DFT results

[HSE06] InGaZnO4 [P2/m], V_O-Sn_Ga, cations ordered, O site, first shell of 2 Ga + 2 Zn with mean distance 1.99 Å, m_tot = 0 μB at q = +3 and 1 μB at q = +2, metastable (not lowest-energy) state at q = +3 (remark: one charge is never the lowest (negative U); the pair isn't bound at some charges; such values missed their lab check): Franck–Condon shift d_FC in charge state +3, from the geometry of charge state +2 = 1.24 eV, Huang-Rhys parameter for charge state +3, from the relaxed geometry of charge state +2 = 63, 1D effective phonon energy ħΩ, charge +3, +3/+2 CCD = 16 meV, Franck–Condon shift d_FC in charge state +2, from the geometry of charge state +3 = 1.44 eV, Huang-Rhys parameter for charge state +2, from the relaxed geometry of charge state +3 = 60, 1D effective phonon energy ħΩ, charge +2, +3/+2 CCD = 21 meV
[HSE06] diamond cubic Si [Fd-3m], H_i-Ag_Si, overall spin moment 1 μB when the defect charge is +1, 2 μB when it is 0 (remark: the spin is unsure; such values missed their lab check): Franck–Condon shift d_FC in charge state +1, from the geometry of charge state 0 = 0.11 eV, Huang-Rhys parameter for charge state +1, from the relaxed geometry of charge state 0 = 7.5, 1D effective phonon energy ħΩ, charge +1, +1/0 CCD = 14 meV, Franck–Condon shift d_FC in charge state 0, from the geometry of charge state +1 = 0.11 eV, Huang-Rhys parameter for charge state 0, from the relaxed geometry of charge state +1 = 7.8, 1D effective phonon energy ħΩ, charge 0, +1/0 CCD = 14 meV